Calculated properties

At the r2SCAN meta-GGA level, KRuO3 (10-11) in R-3m, No. 166 (13.4 Å film) shows a computed band gap of 0.0 eV.
According to r²SCAN+D3(BJ), a neutral vanadium-on-iodine antisite in NbVI6 in P-31m, No. 162 (24-atom cell, from the pure elements) (remark: doubtful) has a formation energy of 3.6 eV.
According to r²SCAN+SOC, an aluminum-for-zinc substitution (AlZn) in Mo3Zn in Pm-3n, No. 223 (1 in 8) has a substitution energy of -1.3 eV.
According to HSE06 hybrid DFT, Mg2In5Bi (100) in Pbam, No. 55 (10.2 Å film) (remark: doubtful: the cells may differ in a second way, such as a distortion that only some of them made, so their differences needn't come from the stated change) has a work function of 3.9 eV.
According to DFT (PBEsol), a magnesium-for-iron substitution (MgFe) in iron trifluoride in I41/amd, No. 141 (1 in 8) has a substitution energy of -3.0 eV.
At the r2SCAN meta-GGA level, a neutral oxygen vacancy (Vac_O) (site 2 of 2) in VIn2AlO6 in R3, No. 146 (40-atom cell) shows a computed widest gap near the Fermi level of 0.670 eV and a computed gap between filled and empty levels of 0.670 eV.
At the r2SCAN meta-GGA level, the (11-20) surface of Hf3N in P6322 (11.0 Å film) shows a work function of 3.4 eV.
According to SOGGA, Sr4Fe3IrSi4 in P-4m2, No. 115 has a density of states within about 0.4 eV of the Fermi level of 0.806 states/eV per atom.
According to BEEF-vdW, KErTe2 (11-20) in R-3m, No. 166 (4.4 Å film) has a magnetic moment of 0.7 μB per atom.
At the PET-MAD-S 1.6 (machine-learned potential) level, a neutral zinc-on-copper antisite (ZnCu) in Mg2Cu3Zn in P63/mmc, No. 194 (36-atom cell, from the pure elements) shows a formation energy of -0.2 eV.
At the r²SCAN+SOC level, a neutral Pt-on-W antisite (next to 8 Pt and 4 W) in WPt in Amm2 (36-atom cell, Pt-rich) (remark: doubtful: it includes the strain energy of another functional's geometry) shows a formation energy of 0.3 eV.
At the r2SCAN meta-GGA level, an antimony-for-tin substitution (SbSn) (next to 3 Ni and 3 Pd) in PdAuNiSn2 in P3m1, No. 156 (1 in 12) shows a substitution energy of 0.3 eV.
At the r2SCAN meta-GGA level, a calcium-for-copper substitution (CaCu) in wurtzite-stannite Cu2HgSiSe4 (1 in 8) shows a computed widest gap near the Fermi level of 0.226 eV and a computed gap between filled and empty levels of 0.000 eV.
According to r²SCAN+rVV10, MoNiSi (100) in Pnma, No. 62 (6.0 Å film) has a work function of 4.9 eV.
According to HSE06 hybrid DFT, ZnAl2SiAs4 in I-42m, No. 121 has a hole mass (harmonic mean over directions) of 0.269 m_e, a shear modulus (Hill average) of 45.54 GPa, a Young's modulus (Hill average) of 113.8 GPa, an elastic constant C11 of 118.0 GPa, an elastic constant C12 of 53.25 GPa and an elastic constant C13 of 55.43 GPa.
According to GAM, Cu2GeS2Se (010) in Imm2, No. 44 (11.2 Å film) (remark: doubtful: it includes the strain energy of another functional's geometry) has a surface energy of 0.3 J/m².
At the DFT (PBEsol) level, a neutral Ga interstitial in SrPd2ZnGa in I-4m2 (25-atom cell) shows a density of states within about 0.4 eV of the Fermi level of 0.445 states/eV per atom.
At the HSE06 hybrid DFT level, a neutral vanadium vacancy (Vac_V) (site 1 of 2) in MgV2HfO6 in R3, No. 146 (40-atom cell) shows a computed widest gap near the Fermi level of 2.258 eV, a computed gap between filled and empty levels of 2.258 eV, a net spin moment of the cell of 11 μB and a largest spin moment on one atom of 1.637 μB.
According to HISS, CuCoS2 (11-20) in R-3m, No. 166 (11.6 Å film) has a computed band gap of 1.8 eV.
According to r²SCAN+SOC, Sc2Ti2Ge2N in I4/mmm has a density of states within about 0.2 eV of the Fermi level of 0.767 states/eV per atom.
According to r²SCAN+rVV10, MgMn6P4 in P-6m2, No. 187 has a density of states within about 0.4 eV of the Fermi level of 0.424 states/eV per atom, a spin polarisation near the Fermi level of -0.62 % and a largest spin moment on one atom of 2.844 μB.
At the HSE06 hybrid DFT level, Zr3AlN (110) in Cmcm, No. 63 (12.8 Å film) shows a computed band gap of 0.0 eV.
According to HSE06 hybrid DFT, Cd2STe in I-42d, No. 122 has a computed band gap of 1.6 eV.
At the vdW-DF-cx level, a (110) film of WRh (about 8 Å thick ({100} on the underlying cubic axes)) shows a computed band gap of 0.0 eV.
At the DFT (PBEsol) level, the (100) surface of La5GaSe4 in I4/m (14.4 Å film) shows a work function of 2.6 eV.
At the vdW-DF level, MgLa2 (001) in Cmcm, No. 63 (11.4 Å film) (remark: doubtful: it includes the strain energy of another functional's geometry) shows a surface energy of 0.8 J/m².
At the PET-OMat-S (machine-learned potential) level, a neutral lanthanum interstitial (La_i) in LaAg3Zn2 in P6/mmm, No. 191 (36-atom cell, from the pure elements) (remark: doubtful: a label or description may not fit the structure that was computed) shows a formation energy of 1.5 eV.
At the r2SCAN meta-GGA level, Sc2SbS (001) in Pnma, No. 62 (6.5 Å film) shows a computed band gap of 0.0 eV.
At the r2SCAN meta-GGA level, a neutral platinum-on-boron antisite (PtB) in PtNi2B in Cmcm, No. 63 (24-atom cell) shows a density of states within about 0.4 eV of the Fermi level of 0.856 states/eV per atom.
At the rev-vdW-DF2 level, Se8Te3O in C2, No. 5 shows a mean distance from Te to its 2 nearest neighbours of 2.652 Å and a mean distance from O to its 2 nearest neighbours of 1.914 Å.
At the mBEEF level, IrAsTe (001) in P213, No. 198 (6.2 Å film) shows a computed band gap of 0.5 eV.
According to MS0, the (110) surface of TaWSi4 in P4/mmm (4.6 Å film) has a work function of 4.5 eV.